FrAlTe₂ [C2/c] by r2SCAN+rVV10 => zz component of the Te electric-field-gradient tensor in its principal axis system -26.3 ×10²¹ V/m², asymmetry parameter of the electric field gradient at Te 0.23
Cr₅N₆ [P6₃/mcm] by r²SCAN => volume per atom 8.7 Å^3/atom